According to r2SCAN, tetragonal Rh4ScLa2As3 (P-4m2, No. 115) (remark: metallic, and in good metals electrons carry most of the heat) has a B/G of 3.15, a longitudinal elastic wave velocity (vl) of 4.75 km/s, a transverse wave speed cT of 2.24 km/s, an average sound velocity of 2.52 km/s, a Debye temperature of 282 K and an amorphous limit of the lattice thermal conductivity of 0.72 W m-1 K-1.

According to r²SCAN + spin-orbit coupling, CsBC2F8 (P21/m) has a spin splitting ΔEVB of 0.00 meV, a valence-band spin-splitting coefficient α of 0.00 eV Å, a conduction-band spin splitting Δc of 0.00 meV and a linear spin-splitting coefficient of the conduction band of 0.00 eV Å.